RPBE predicts that the Ta vacancy on Si-terminated CuAl2-type Ta2Si(211) (ideal cut) (remark: not checked against measurements; another, rearranged cut of this plane is lower; this ideal face wouldn't be stable in equilibrium) has an E_f^eff at 300 °C (relative to stoichiometric bulk) of 0.11 eV. r²SCAN gives the Al adatom on Al-terminated D023 Al3Zr(112) (bulk-terminated, minimum-surface-energy termination) (remark: not checked against measurements; may include the magnetism of the slab's underside) an E_f^eff at 300 °C (relative to stoichiometric bulk) of 0.40 eV. RPBE predicts that the Hf adatom on Si-terminated C49 HfSi2(021) (ideal cut) (remark: not checked against measurements; another, rearranged cut of this plane is lower; this ideal face wouldn't be stable in equilibrium) has an E_f^eff at 300 °C (relative to stoichiometric bulk) of 1.84 eV. PBEsol gives Al-Y divacancy in Al2Y (space group Fd-3m) (remark: the same calculation in r2SCAN missed its lab check on diffusion in compounds) an effective energy of formation of the defect at 300 °C, stoichiometric crystal of 3.31 eV. RPBE predicts that the Al adatom on Al-terminated θ-CuAl2(001) (bulk-terminated, minimum-surface-energy termination) (remark: not checked against measurements) has an E_f^eff at 300 °C (relative to stoichiometric bulk) of 0.42 eV. RPBE gives an adatom of silicon on the Si-terminated (110) facet of RhSi (B20) (bulk-terminated, minimum-surface-energy termination) (remark: not checked against measurements) an E_f^eff at 300 °C (relative to stoichiometric bulk) of 0.65 eV. RPBE gives substitutional Al on the W sublattice paired with a single W vacancy in hexagonal Al5W (space group P6322) (remark: the same calculation in r2SCAN missed its lab check on diffusion in compounds; its lowest form is Al vacancy plus 2 × Al on W's site) an effective energy of formation of the defect at 300 °C, stoichiometric crystal of 2.79 eV. PBEsol gives the Si-site vacancy at the Pd/Si-terminated surface of the Fe2P-type Pd2Si(10-10) slab (bulk-terminated, minimum-surface-energy termination) (remark: not checked against measurements; the crystal distorts easily, so it may depend on the cell) an E_f^eff at 300 °C (relative to stoichiometric bulk) of 0.60 eV. r²SCAN predicts that the niobium adatom on the C40 NbSi2(11-20) face terminated by both niobium and silicon (bulk-terminated, minimum-surface-energy termination) (remark: not checked against measurements; uses lower magnetic states in which it wasn't relaxed; this ideal face wouldn't be stable in equilibrium) has an E_f^eff at 300 °C (relative to stoichiometric bulk) of 1.25 eV. RPBE predicts that the Si vacancy on Si-terminated fluorite CoSi2(111) (bulk-terminated, minimum-surface-energy termination) (remark: not checked against measurements; this ideal face wouldn't be stable in equilibrium) has an E_f^eff at 300 °C (relative to stoichiometric bulk) of 1.12 eV. PBEsol gives the point defect V_{Mo} in rhombohedral Al5Mo (space group R-3c) (remark: the same calculation in r2SCAN missed its lab check on diffusion in compounds) an effective energy of formation of the defect at 300 °C, stoichiometric crystal of 1.23 eV. PBEsol gives V_Re-V_Al divacancy in tetragonal Re2Al (space group I4/mmm) (remark: the same calculation in r2SCAN missed its lab check on diffusion in compounds) an effective energy of formation of the defect at 300 °C, stoichiometric crystal of 5.62 eV.